Relaxed structures from a DFT study of C on Si's site near the interface of SiO2 on 4H-SiC(1-100)

They can include metastable forms and reference structures, such as a clean host or a free molecule. Learned potentials proposed many of the starting structures, and made any amorphous part.

A periodic cell (C81H4O69Si111, charge +3, net moment 1 μB), relaxed in r2SCAN:
265
Lattice="12.3112 0 0 0 10.0772 0 -0.1149 0.7693 25.09" pbc="T T T"
Si 7.633 5.113 0.119
C 7.802 7.029 0.132
C 4.628 7.19 0.134
Si 4.533 5.272 0.151
C 1.491 7.183 0.222
H 3.044 10.037 0.164
Si 10.748 5.112 0.317
Si 1.487 5.291 0.296
C 10.735 7.013 0.316
C 6.089 4.573 1.02
Si 6.101 2.687 1.128
Si 12.301 2.651 1.148
Si 3.034 2.784 1.111
C 9.156 4.533 1.109
Si 3.062 7.77 1.125
Si 6.157 7.783 1.071
C 6.182 9.654 1.149
Si 9.188 2.687 1.22
C 12.304 4.542 1.16
C 3.043 4.68 1.174
Si 9.214 7.788 1.216
Si 12.294 7.78 1.181
C 3.051 9.635 1.187
C 12.238 9.646 1.18
C 9.2 9.655 1.167
Si 1.507 0.202 2.036
Si 4.596 0.208 2.019
C 1.534 2.094 2.025
C 4.559 2.104 1.999
Si 7.668 0.197 2.091
Si 10.734 0.195 2.094
C 7.638 2.087 2.066
C 10.749 2.085 2.067
C 6.157 7.118 2.847
Si 6.119 5.217 2.859
Si 9.181 5.21 2.901
Si 12.283 5.205 2.938
Si 3.05 5.255 2.938
C 3.059 7.144 2.909
C 9.209 7.11 2.93
C 12.282 7.107 2.928
Si 1.517 2.713 3.813
Si 4.576 2.715 3.795
Si 7.655 2.71 3.829
Si 10.745 2.709 3.832
C 1.514 4.604 3.835
C 4.593 4.607 3.797
C 7.648 4.599 3.794
C 10.728 4.597 3.809
Si 7.663 7.745 3.817
Si 10.753 7.743 3.838
Si 1.517 7.756 3.819
Si 4.602 7.76 3.784
C 1.504 9.642 3.815
C 4.602 9.647 3.8
C 7.674 9.629 3.844
C 10.739 9.627 3.849
Si 3.051 0.193 4.699
Si 6.126 0.196 4.71
Si 9.207 0.191 4.737
Si 12.285 0.193 4.723
C 3.049 2.089 4.701
C 6.116 2.088 4.694
C 9.204 2.087 4.719
C 12.285 2.089 4.711
Si 1.506 5.234 5.612
Si 4.591 5.235 5.58
Si 7.659 5.233 5.584
Si 10.735 5.232 5.594
C 1.511 7.128 5.602
C 4.599 7.131 5.57
C 7.669 7.124 5.588
C 10.745 7.122 5.605
Si 3.043 2.714 6.475
Si 6.124 2.714 6.464
Si 9.209 2.714 6.494
Si 12.278 2.714 6.486
C 3.053 4.604 6.499
C 6.121 4.601 6.472
C 9.203 4.602 6.487
C 12.267 4.603 6.5
Si -0.031 7.751 6.5
Si 3.057 7.751 6.482
Si 6.131 7.755 6.473
Si 9.207 7.752 6.49
C -0.028 9.638 6.498
C 3.05 9.639 6.48
C 6.133 9.642 6.483
C 9.214 9.64 6.506
C 4.589 2.089 7.342
C 1.498 2.088 7.368
C 7.664 2.091 7.363
C 10.752 2.095 7.404
Si 1.508 10.27 7.379
Si 4.59 10.27 7.361
Si 7.671 10.275 7.375
Si 10.753 10.273 7.399
Si 6.118 5.238 8.243
C 6.141 7.128 8.247
Si 3.051 5.234 8.289
Si 9.204 5.24 8.267
Si 12.262 5.236 8.283
C -0.039 7.126 8.287
C 3.059 7.127 8.274
C 9.209 7.13 8.269
Si 1.488 2.707 9.137
Si 4.588 2.719 9.095
Si 7.661 2.721 9.128
C 7.652 4.606 9.122
Si 4.617 7.744 9.147
Si 7.673 7.761 9.148
C 4.599 9.629 9.132
Si 10.76 2.72 9.188
C 1.483 4.596 9.166
C 4.607 4.606 9.19
C 10.723 4.609 9.224
Si 1.51 7.751 9.159
Si 10.731 7.755 9.181
C 1.506 9.638 9.162
C 7.68 9.648 9.153
C 10.761 9.643 9.182
C 3.051 2.059 9.941
C 6.112 2.088 9.984
C 9.196 2.088 10.035
Si 3.061 10.239 10.021
Si 6.13 10.279 10.007
C -0.014 2.103 10.13
Si -0.016 10.273 10.094
Si 9.223 10.278 10.05
Si 1.475 5.245 10.935
Si 7.636 5.257 10.863
C 1.51 7.133 10.943
C 4.655 7.129 10.941
C 7.675 7.148 10.936
Si 4.63 5.239 11.006
Si 10.725 5.26 11.023
C 10.709 7.149 10.993
Si 3.032 2.713 11.639
Si 6.054 2.706 11.727
Si 9.233 2.686 11.789
C 3.018 4.599 11.777
C 9.098 4.568 11.819
Si 3.097 7.713 11.787
Si -0.035 7.763 11.825
Si 6.166 7.81 11.829
C 3.08 9.585 11.805
C 6.141 9.693 11.782
C 9.229 9.697 11.843
Si -0.011 2.756 11.946
C 6.205 4.576 11.916
Si 9.178 7.82 11.863
C -0.01 9.626 11.89
C 12.248 4.648 11.966
C 4.519 2.112 12.626
C 1.62 2.048 12.7
C 7.592 2.129 12.676
C 10.726 2.075 12.739
Si 1.575 10.215 12.717
Si 4.591 10.292 12.679
Si 7.667 10.325 12.686
Si 10.778 10.277 12.799
O 8.726 4.919 13.191
O 3.241 6.946 13.245
O 12.202 7.103 13.332
Si 2.957 5.359 13.483
O 6.377 7.458 13.456
O 8.974 7.538 13.491
Si 7.162 4.478 13.579
Si 0.044 5.515 13.661
H 10.653 2.462 13.765
O 7.374 2.84 13.899
O 2.135 2.525 13.994
H 4.631 9.835 14.085
Si 3.777 2.817 14.164
O 1.528 5.249 14.241
O 1.752 9.674 14.231
O 7.621 9.703 14.193
O 4.007 4.453 14.349
Si 7.653 8.071 14.302
O 10.867 9.793 14.359
O 11.318 5.122 14.87
O 6.801 5.068 15.031
O 4.269 2.178 15.54
Si 1.826 8.948 15.673
O 2.922 7.732 15.751
O 7.633 7.796 15.893
Si 11.251 9.338 15.87
O 0.296 8.436 15.95
O 10.991 2.987 16.425
Si 11.254 4.57 16.378
Si 6.204 5.168 16.523
O 9.965 8.64 16.548
O 5.258 6.46 16.634
O 2.315 10.072 16.748
O 11.599 0.528 16.792
Si 4.075 7.554 16.898
Si 4.199 2.906 16.986
O 9.769 5.167 17.041
O 5.534 3.831 17.114
O 2.956 3.949 17.113
Si 8.463 8.486 17.123
O 0.292 4.904 17.222
O 4.676 9.063 17.176
Si 11.764 1.955 17.433
O 7.602 5.202 17.52
O 0.986 2.425 17.604
Si 1.506 3.945 17.835
C 8.779 4.76 17.775
O 7.787 9.812 17.824
Si 3.589 10.172 17.76
O 4.131 1.618 17.972
O 3.255 7.112 18.226
O 8.402 7.407 18.378
O 8.989 3.982 18.768
O 11.127 2.081 18.9
O 3.152 9.605 19.217
O 1.754 4.32 19.375
Si 7.979 10.177 19.425
Si 3.28 8.021 19.575
O 9.548 9.743 19.565
O 7.825 1.741 19.753
Si 8.542 3.137 20.233
O 4.744 7.758 20.193
O 11.624 8.105 20.348
O 6.964 9.284 20.354
Si 11.314 2.12 20.506
O 2.013 7.596 20.451
Si 10.631 9.347 20.704
Si 1.185 4.322 20.889
O 9.905 2.773 20.991
O 0.197 3.046 21.042
Si 6.075 8.068 21.035
O 11.506 10.677 21.023
O 0.351 5.708 21.09
Si 0.558 7.317 21.078
O 7.842 4.263 21.172
O 6.918 6.691 21.207
O 2.436 4.134 21.93
O 9.622 9.011 21.921
Si 7.815 5.655 22.066
O 9.253 6.435 22.275
O 5.541 8.384 22.524
O 0.571 7.904 22.578
Si 9.359 7.886 23.001
O 2.942 8.931 23.086
Si 2.748 4.501 23.474
O 7.365 5.411 23.627
Si 1.409 8.792 23.62
Si 4.481 8.937 23.59
O 4.099 5.416 23.733
O 0.779 10.308 23.673
O 4.947 10.506 23.739
O 7.648 0.887 23.843
O 10.499 0.871 23.874
O 1.464 5.422 23.89
O 8.008 8.236 23.897
H 10.69 5.482 23.99
O 10.59 8.149 24.047
Si 11.992 1.046 24.546
Si 6.17 1.118 24.539
Si 9.073 1.206 24.58
O 2.864 3.26 24.558
O 5.972 2.726 24.737
O -0.091 2.663 24.756
O 9.077 2.825 24.804

A periodic cell (C81H4O69Si111, charge +4), relaxed in r2SCAN:
265
Lattice="12.3112 0 0 0 10.0772 0 -0.1149 0.7693 25.09" pbc="T T T"
Si 7.64 5.082 0.079
Si 4.534 5.27 0.137
C 7.876 6.998 0.062
C 4.646 7.19 0.123
C 1.485 7.183 0.214
H 3.046 10.041 0.159
Si 10.744 5.083 0.294
Si 1.489 5.29 0.286
C 10.714 6.986 0.271
C 6.096 4.579 1.011
Si 6.103 2.689 1.123
Si 12.302 2.652 1.142
Si 3.034 2.79 1.098
C 9.157 4.527 1.105
Si 3.059 7.776 1.125
Si 6.128 7.806 1.104
C 6.188 9.661 1.148
Si 9.187 2.68 1.219
C 12.304 4.546 1.155
C 3.047 4.686 1.17
Si 9.21 7.823 1.235
Si 12.301 7.795 1.187
C 3.053 9.639 1.182
C 9.201 9.667 1.164
C 12.235 9.651 1.175
Si 1.508 0.208 2.035
Si 4.592 0.217 2.021
C 1.536 2.099 2.021
C 4.56 2.111 1.995
Si 7.666 0.207 2.097
Si 10.738 0.204 2.098
C 7.638 2.091 2.068
C 10.751 2.089 2.067
Si 6.12 5.218 2.853
Si 9.18 5.209 2.895
Si 12.281 5.207 2.933
Si 3.05 5.258 2.933
C 3.059 7.149 2.906
C 6.159 7.122 2.852
C 9.206 7.112 2.922
C 12.276 7.11 2.922
Si 1.517 2.718 3.81
Si 4.576 2.72 3.794
Si 7.655 2.715 3.831
Si 10.744 2.713 3.833
C 1.512 4.609 3.83
C 4.594 4.612 3.793
C 7.649 4.605 3.791
C 10.726 4.603 3.805
Si 1.517 7.762 3.82
Si 4.595 7.769 3.792
Si 7.66 7.754 3.827
Si 10.754 7.751 3.844
C 1.504 9.646 3.813
C 7.675 9.634 3.846
C 10.739 9.632 3.849
C 4.603 9.652 3.799
Si 3.05 0.2 4.702
Si 6.125 0.203 4.715
Si 9.207 0.197 4.742
Si 12.285 0.199 4.726
C 3.048 2.094 4.699
C 6.115 2.094 4.695
C 9.204 2.092 4.72
C 12.286 2.094 4.709
Si 1.504 5.238 5.611
Si 4.591 5.239 5.581
Si 7.658 5.237 5.585
Si 10.733 5.235 5.594
C 1.509 7.132 5.6
C 4.598 7.135 5.571
C 7.669 7.129 5.589
C 10.742 7.126 5.604
Si 3.042 2.719 6.476
Si 6.123 2.719 6.468
Si 9.208 2.718 6.497
Si 12.278 2.718 6.486
C 3.052 4.609 6.496
C 6.121 4.606 6.473
C 9.202 4.606 6.487
C 12.265 4.606 6.497
Si 3.055 7.756 6.486
Si 6.13 7.761 6.479
Si 9.206 7.758 6.495
Si 12.279 7.755 6.502
C -0.029 9.641 6.499
C 3.049 9.644 6.481
C 6.133 9.647 6.485
C 9.213 9.644 6.509
C 4.588 2.094 7.343
C 1.498 2.091 7.367
C 7.664 2.096 7.365
C 10.751 2.097 7.403
Si 1.508 10.274 7.384
Si 4.589 10.276 7.366
Si 7.671 10.28 7.381
Si 10.752 10.275 7.403
Si 6.117 5.244 8.246
C 6.141 7.134 8.249
Si 3.05 5.239 8.289
Si 9.201 5.245 8.268
Si 12.262 5.24 8.282
C 3.058 7.131 8.275
C 9.207 7.134 8.269
C 12.271 7.128 8.287
Si 1.488 2.71 9.137
Si 4.586 2.725 9.097
Si 7.66 2.726 9.132
C 7.652 4.611 9.126
C 4.6 9.634 9.136
Si 10.762 2.721 9.185
C 1.481 4.598 9.166
C 4.605 4.612 9.191
C 10.72 4.608 9.225
Si 1.508 7.755 9.164
Si 4.617 7.75 9.155
Si 7.672 7.767 9.155
Si 10.729 7.756 9.186
C 1.505 9.641 9.164
C 10.76 9.645 9.185
C 7.681 9.654 9.157
C 3.049 2.063 9.944
C 6.111 2.094 9.986
C 9.196 2.091 10.038
Si 3.059 10.243 10.029
Si 6.131 10.284 10.017
C -0.015 2.102 10.131
Si -0.017 10.271 10.102
Si 9.225 10.277 10.06
Si 1.473 5.248 10.937
Si 7.63 5.267 10.867
C 1.507 7.134 10.944
C 4.657 7.137 10.947
C 7.674 7.154 10.938
Si 4.625 5.248 11.011
Si 10.73 5.259 11.021
C 10.705 7.144 10.993
Si 3.03 2.722 11.642
Si 6.046 2.714 11.727
Si 9.248 2.68 11.787
C 3.015 4.605 11.779
C 9.081 4.564 11.838
Si 3.094 7.717 11.795
Si -0.038 7.758 11.835
C 3.081 9.591 11.807
C 6.142 9.703 11.791
C 9.232 9.698 11.85
Si -0.013 2.756 11.941
C 6.202 4.58 11.919
Si 6.171 7.814 11.851
Si 9.175 7.819 11.879
C -0.011 9.622 11.894
C 12.244 4.642 11.968
C 4.515 2.117 12.63
C 1.622 2.044 12.709
C 7.581 2.13 12.695
C 10.726 2.067 12.749
Si 1.57 10.206 12.735
Si 4.59 10.297 12.693
Si 7.675 10.314 12.713
Si 10.783 10.267 12.825
O 8.726 4.907 13.196
O 3.238 6.951 13.248
O 12.197 7.095 13.333
Si 2.951 5.366 13.494
O 6.391 7.457 13.464
O 8.976 7.528 13.496
Si 7.146 4.498 13.592
Si 0.033 5.509 13.676
H 10.656 2.462 13.773
O 7.394 2.849 13.889
O 2.126 2.524 13.989
H 4.629 9.841 14.096
Si 3.769 2.822 14.177
O 1.522 5.245 14.24
O 1.762 9.661 14.237
O 7.63 9.69 14.207
O 4.003 4.455 14.345
Si 7.666 8.056 14.35
O 10.879 9.791 14.373
O 11.301 5.095 14.857
O 6.777 5.065 15.034
O 4.248 2.171 15.543
Si 1.82 8.938 15.691
O 2.919 7.724 15.763
O 7.638 7.748 15.916
O 0.293 8.428 15.949
Si 11.229 9.308 15.899
O 10.967 2.968 16.415
Si 11.214 4.556 16.377
Si 6.197 5.167 16.542
O 9.958 8.58 16.526
O 5.25 6.46 16.641
O 2.301 10.068 16.758
O 11.567 10.579 16.824
Si 4.075 7.556 16.913
Si 4.169 2.91 16.992
O 9.729 5.156 16.993
O 5.495 3.834 17.1
O 2.926 3.955 17.096
O 0.258 4.893 17.212
Si 8.49 8.351 17.225
O 4.663 9.07 17.183
Si 11.748 1.943 17.428
O 7.569 5.096 17.531
O 0.976 2.412 17.557
Si 1.474 3.934 17.814
C 8.772 4.763 17.778
O 7.796 9.763 17.8
Si 3.577 10.176 17.77
O 4.101 1.627 17.978
O 3.26 7.116 18.246
O 8.521 7.339 18.438
O 9.046 4.028 18.794
O 11.155 2.116 18.908
O 3.147 9.612 19.23
O 1.717 4.294 19.361
Si 7.995 10.17 19.371
Si 3.295 8.031 19.587
O 9.583 9.843 19.562
O 7.815 1.749 19.689
Si 8.542 3.125 20.192
O 4.761 7.78 20.208
O 11.659 8.131 20.316
O 6.998 9.306 20.367
Si 11.31 2.128 20.514
O 2.046 7.603 20.491
Si 10.66 9.374 20.656
Si 1.167 4.326 20.878
O 9.881 2.744 20.993
Si 6.11 8.089 21.016
O 11.54 10.688 21.033
O 0.169 3.069 21.086
O 0.356 5.725 21.086
Si 0.569 7.331 21.06
O 7.824 4.237 21.152
O 6.931 6.701 21.221
O 2.432 4.142 21.915
O 9.664 8.991 21.885
Si 7.814 5.623 22.024
O 9.268 6.388 22.264
O 5.584 8.404 22.526
O 0.549 7.912 22.577
Si 9.387 7.85 22.922
O 2.951 8.917 23.087
Si 2.746 4.503 23.452
O 7.372 5.384 23.602
Si 1.412 8.793 23.599
Si 4.497 8.941 23.565
O 4.097 5.421 23.726
O 0.794 10.312 23.679
O 4.937 10.515 23.745
O 7.647 0.874 23.845
O 10.502 0.862 23.873
O 1.465 5.424 23.884
O 8.063 8.234 23.893
H 10.691 5.448 23.971
O 10.56 8.147 24.049
Si 6.169 1.123 24.527
Si 11.997 1.052 24.532
O 2.865 3.268 24.549
Si 9.075 1.209 24.565
O 5.979 2.729 24.736
O -0.094 2.667 24.752
O 9.076 2.824 24.802

A periodic cell (C81H4O69Si111, charge -1, net moment 1 μB), relaxed in r2SCAN:
265
Lattice="12.3112 0 0 0 10.0772 0 -0.1149 0.7693 25.09" pbc="T T T"
Si 7.638 5.135 0.185
Si 4.539 5.255 0.164
C 7.765 7.044 0.202
C 1.502 7.165 0.223
C 4.611 7.167 0.159
H 3.047 10.013 0.161
Si 10.758 5.125 0.344
Si 1.493 5.275 0.3
C 10.747 7.015 0.357
Si 6.172 7.752 1.046
Si 6.106 2.674 1.124
Si 3.038 2.77 1.117
C 9.168 4.526 1.138
C 6.083 4.558 1.054
Si 3.065 7.748 1.116
C 6.178 9.637 1.148
Si -0.003 2.639 1.15
Si 9.199 2.683 1.217
C 0.002 4.524 1.169
C 3.045 4.661 1.181
Si 9.222 7.744 1.183
Si 12.29 7.747 1.16
C 3.055 9.618 1.186
C 9.206 9.641 1.166
C 12.25 9.626 1.184
Si 1.511 0.185 2.029
Si 4.606 0.192 2.007
C 1.54 2.078 2.028
C 4.562 2.09 2.001
Si 7.677 0.177 2.072
Si 10.736 0.175 2.081
C 7.644 2.074 2.058
C 10.758 2.07 2.068
Si 3.055 5.245 2.938
Si 6.119 5.209 2.868
Si 9.193 5.206 2.91
Si 12.294 5.196 2.938
C 3.062 7.133 2.911
C 6.157 7.109 2.851
C 9.218 7.103 2.942
C 12.295 7.097 2.93
Si 1.524 2.705 3.808
Si 4.581 2.707 3.789
Si 7.661 2.703 3.816
Si 10.754 2.701 3.825
C 1.521 4.595 3.837
C 4.594 4.598 3.802
C 7.654 4.591 3.798
C 10.74 4.589 3.814
Si 1.522 7.745 3.811
Si 4.612 7.749 3.772
Si 7.674 7.733 3.8
Si 10.758 7.73 3.823
C 1.511 9.633 3.812
C 4.605 9.638 3.794
C 7.678 9.622 3.835
C 10.748 9.619 3.843
Si -0.02 0.186 4.71
Si 3.058 0.186 4.687
Si 6.133 0.188 4.694
Si 9.214 0.183 4.72
C -0.018 2.084 4.706
C 3.054 2.082 4.695
C 6.122 2.082 4.685
C 9.21 2.081 4.71
Si 1.514 5.232 5.608
Si 4.595 5.232 5.576
Si 7.667 5.231 5.578
Si 10.746 5.23 5.59
C 1.519 7.126 5.598
C 4.604 7.129 5.564
C 7.676 7.124 5.582
C 10.756 7.122 5.601
Si -0.025 2.716 6.479
Si 3.05 2.715 6.466
Si 6.131 2.714 6.452
Si 9.217 2.715 6.483
C 3.059 4.606 6.491
C 6.127 4.601 6.46
C 9.212 4.604 6.477
C 12.277 4.606 6.494
Si -0.022 7.752 6.492
Si 3.065 7.751 6.472
Si 6.14 7.754 6.462
Si 9.216 7.753 6.479
C -0.02 9.64 6.488
C 3.055 9.64 6.469
C 6.137 9.642 6.469
C 9.221 9.641 6.493
C 4.595 2.092 7.325
C 7.67 2.094 7.347
Si 4.595 10.273 7.345
C 1.506 2.093 7.358
C 10.759 2.101 7.391
Si 1.516 10.275 7.367
Si 7.677 10.277 7.357
Si 10.761 10.279 7.384
Si 6.128 5.241 8.229
C 6.148 7.134 8.233
Si 3.059 5.24 8.279
Si 9.215 5.245 8.259
Si 12.269 5.242 8.278
C -0.029 7.136 8.279
C 3.066 7.134 8.261
C 9.219 7.139 8.258
Si 1.497 2.719 9.13
Si 4.599 2.727 9.08
Si 7.669 2.73 9.116
C 7.661 4.616 9.095
Si 1.52 7.763 9.149
Si 4.625 7.753 9.133
Si 7.68 7.769 9.136
C 4.6 9.638 9.113
C 1.513 9.65 9.146
C 7.684 9.655 9.128
Si 10.761 2.734 9.182
C 1.495 4.609 9.15
C 4.614 4.615 9.165
C 10.735 4.626 9.208
Si 10.74 7.769 9.175
C 10.768 9.658 9.162
C 3.062 2.074 9.924
C 6.116 2.098 9.958
C 9.203 2.105 10.012
Si 3.068 10.253 10.009
Si 6.133 10.291 9.982
Si 9.223 10.299 10.024
C -0.005 2.121 10.11
Si -0.009 10.293 10.075
Si 7.65 5.262 10.845
Si 1.486 5.262 10.922
C 4.665 7.143 10.919
C 1.523 7.153 10.928
C 7.684 7.161 10.917
Si 4.653 5.249 10.984
Si 10.727 5.284 11.021
C 10.722 7.177 10.983
Si 3.05 2.733 11.628
Si 6.075 2.714 11.716
C 3.037 4.622 11.744
C 6.141 9.709 11.745
Si 9.219 2.719 11.786
C 9.127 4.594 11.772
Si 3.113 7.733 11.771
Si -0.023 7.789 11.814
Si 6.176 7.834 11.809
Si 9.181 7.847 11.848
C 3.082 9.603 11.797
C 9.226 9.723 11.801
Si -0.004 2.785 11.936
C 6.213 4.586 11.864
C -0.042 4.679 11.937
C -0.001 9.654 11.866
C 4.53 2.128 12.611
C 7.615 2.154 12.617
Si 7.659 10.368 12.637
C 1.628 2.087 12.665
C 10.74 2.112 12.706
Si 1.577 10.259 12.701
Si 4.603 10.313 12.656
Si 10.769 10.315 12.748
O 8.708 4.968 13.146
O 3.276 6.97 13.225
O 12.239 7.13 13.315
O 6.379 7.526 13.432
Si 2.986 5.38 13.451
O 8.971 7.59 13.471
Si 7.166 4.481 13.551
Si 0.068 5.531 13.646
H 10.664 2.485 13.738
O 7.319 2.858 13.877
O 2.151 2.557 13.965
H 4.645 9.85 14.058
O 7.619 9.764 14.145
Si 3.794 2.837 14.157
O 1.564 5.284 14.2
O 1.733 9.785 14.239
O 4.022 4.471 14.308
Si 7.657 8.135 14.29
O 10.83 9.787 14.281
O 11.375 5.099 14.822
O 6.67 5.15 14.896
O 4.257 2.237 15.555
O 2.851 7.86 15.732
Si 1.782 9.097 15.706
Si 11.187 9.537 15.845
O 7.639 7.894 15.87
O 0.242 8.653 16.006
Si 11.159 4.867 16.433
O 11.477 0.866 16.538
Si 6.253 5.301 16.465
O 5.203 6.564 16.488
O 9.923 8.877 16.561
O 10.785 3.32 16.674
O 9.893 5.82 16.798
Si 4.059 7.646 16.825
O 2.3 10.187 16.801
Si 4.209 3.023 16.988
O 2.924 4.021 17.104
O 5.506 3.983 17.065
O 4.659 9.159 17.106
O 0.31 5.11 17.193
O 7.649 5.396 17.242
Si 8.484 8.469 17.164
Si 11.607 2.163 17.45
O 0.859 2.591 17.505
C 8.817 5.911 17.687
Si 1.447 4.065 17.784
Si 3.617 10.26 17.771
O 4.133 1.717 17.977
O 7.706 9.631 17.996
O 3.271 7.184 18.167
O 8.67 7.184 18.16
O 11.189 1.926 18.966
O 8.819 3.655 19.033
O 3.258 9.627 19.232
O 1.718 4.312 19.363
Si 3.315 8.022 19.554
O 9.584 9.617 19.587
Si 7.982 10.004 19.596
O 7.75 1.428 20.15
O 4.729 7.641 20.218
Si 8.556 2.942 20.364
O 2.017 7.596 20.391
O 11.629 7.991 20.352
O 7.043 8.96 20.467
Si 11.299 1.992 20.573
Si 10.664 9.256 20.724
Si 1.169 4.251 20.882
O 11.623 10.531 21.031
O 0.193 2.978 21.062
O 0.401 5.661 21.137
Si 0.588 7.267 21.066
Si 6.074 7.821 21.096
O 9.906 2.438 21.216
O 6.817 6.397 21.287
O 7.893 3.972 21.559
O 2.436 4.076 21.936
O 9.658 8.937 21.949
Si 7.821 5.455 22.163
O 9.195 6.374 22.338
O 0.632 7.874 22.558
O 5.499 8.199 22.564
Si 9.343 7.834 23.046
O 2.955 8.93 23.101
Si 2.748 4.47 23.471
Si 1.42 8.768 23.62
Si 4.494 8.869 23.599
O 4.097 5.386 23.75
O 7.348 5.377 23.749
O 0.798 10.289 23.685
O 5.002 10.433 23.708
O 10.518 0.84 23.889
O 7.662 0.881 23.854
O 1.47 5.39 23.899
O 7.986 8.218 23.906
H 10.693 5.46 24.03
O 10.632 8.071 24.026
Si 6.184 1.087 24.532
Si 12.003 1.021 24.551
Si 9.089 1.192 24.577
O 2.867 3.235 24.566
O 5.953 2.695 24.741
O -0.076 2.642 24.763
O 9.104 2.812 24.81
